According to r²SCAN+rVV10, a (111) slab of BiHgNa [Pnma] (remark: perhaps lowered by a distortion) has a surface formation energy of 0.37 J/m2.

At the r²SCAN level, a (40-1) slab of Cr<sub>2</sub>NiS<sub>4</sub> [C2/m] shows a surface formation energy of 0.78 J/m2.

According to r²SCAN, a (012) slab of NiCrGdSmSi<sub>4</sub> [Pmmn] has a surface formation energy of 1.60 J/m2.

At the r²SCAN level, a (11-22) slab of Sc<sub>3</sub>SiB<sub>4</sub> [P-6m2] shows a surface formation energy of 2.06 J/m2.

According to r²SCAN+rVV10, a (001) slab of VRhTe<sub>2</sub> [P2<sub>1</sub>/m] has a surface formation energy of 0.75 J/m2.

At the r²SCAN level, a (310) slab of Co<sub>4</sub>YSi<sub>2</sub> [P4<sub>2</sub>/mnm] shows a surface formation energy of 1.84 J/m2.

According to r²SCAN+rVV10, a (100) slab of MgB<sub>4</sub>O<sub>7</sub> (magnesium tetraborate) [Cmcm] has a surface formation energy of 1.18 J/m2.

At the r²SCAN level, the (100) surface of Mg3MoN4 [C2/m] (remark: perhaps lowered by a distortion) shows a surface formation energy of 0.98 J/m2.